Computed values

[r2SCAN] C (space group Fd-3m), +1.8% shear strain between [110] and [001]: calculated minimum direct energy gap = 5.555 eV; vs lab value: unstrained C (diamond, Fd-3m): smallest direct gap = 7.3 eV
[MS2] InBN2 (space group P3m1): E_f = 0.16 eV per atom
[MACE-MPA-0 (machine-learned potential)] PbZr₂O₃ (space group No. 187) (remark: doubtful: it relaxed to a cell whose proportions differ from the given one's by over 8%): E_f = -2.17 eV per atom
[PET-OMAD-S+D3(BJ) (machine-learned potential)] WMoS2Se2 (space group P-6m2), -1% biaxial strain in the (0001) plane: min. optical phonon freq. at Γ (imag. as negative) = 36.91 cm-1